With vdW-DF2, we obtain for Ta(NtBu)(NEt2)3 adsorbed on bare TiN(100) (coverage 0.56 per nm², intact) a shortest adsorbate–surface N–Ti distance of 2.51 Å.